Computed values

SevenNet-0 (machine-learned potential) run on rhombohedral CsCrTe2 (space group #166), (11-20) surface, 6.2 Å thick layer finished: γ_surf = 0.22 J/m^2
SevenNet-0 (machine-learned potential) run on Mo4Cr5 (space group I4/mmm), (110) surface, 18.9 Å film finished: γ_surf = 2.66 J/m^2
PET-MAD-S 1.6+D3(BJ) (machine-learned potential) run on trigonal ordered Cd0.75Hg0.25S0.5Te0.5 (space group #156), (11-20) surface, 10.9 Å thick layer finished: γ_surf = 0.31 J/m^2
WC run on rhombohedral ruthenium (space group #166), (11-20) surface, 6.7 Å thick layer (remark: doubtful: it includes the strain energy of another functional's geometry) finished: γ_surf = 3.57 J/m^2
PBEsol run on Ti2VSi2Ge (space group Cmmm), (010) surface, 4.3 Å film finished: γ_surf = 1.25 J/m^2
SevenNet-l3i5 (machine-learned potential) run on orthorhombic In5AlAs3Sb3 (space group #38), (010) surface, 8.6 Å thick layer (remark: doubtful: the cells may differ in a second way, such as a distortion that only some of them made, so their differences needn't come from the stated change) finished: γ_surf = 0.25 J/m^2
r2SCAN run on Ca3YZr2N6 (space group C2/m), (010) surface, 5.0 Å film finished: γ_surf = 2.45 J/m^2
vdW-DF2 run on monoclinic Y3CoTe (space group #11), (110) surface, 10.4 Å thick layer (remark: doubtful: it includes the strain energy of another functional's geometry) finished: γ_surf = 0.92 J/m^2
r2SCAN+SOC run on orthorhombic CdSiN2 (space group #33), (010) surface, 10.0 Å thick layer (remark: doubtful: it includes the strain energy of another functional's geometry) finished: γ_surf = 1.92 J/m^2
PBEsol run on tetragonal Mg2Ag2In (space group #127), (100) surface, 7.5 Å thick layer finished: γ_surf = 0.95 J/m^2
PET-OMAD-S (machine-learned potential) run on TaCuGe (space group Pnma), (001) surface, 14.7 Å film finished: γ_surf = 1.99 J/m^2
r2SCAN+SOC run on orthorhombic TiPt2 (space group #71), (010) surface, 11.3 Å thick layer (remark: doubtful: it includes the strain energy of another functional's geometry) finished: γ_surf = 2.70 J/m^2
HSE06 run on rhombohedral LaRh2CoGa4 (space group #166), (11-20) surface, 6.2 Å thick layer (remark: doubtful: it includes the strain energy of another functional's geometry) finished: γ_surf = 1.43 J/m^2
r2SCAN+rVV10 run on tetragonal SrPdAgSi2 (space group #119), (100) surface, 4.3 Å thick layer (remark: doubtful: it includes the strain energy of another functional's geometry) finished: γ_surf = 1.13 J/m^2
HSE06 run on orthorhombic Ti6WIr5 (space group #65), (010) surface, 12.9 Å thick layer (remark: doubtful: it includes the strain energy of another functional's geometry) finished: γ_surf = 2.08 J/m^2
PBEsol run on monoclinic Y6P5As (space group #12), (010) surface, 11.9 Å thick layer finished: γ_surf = 1.65 J/m^2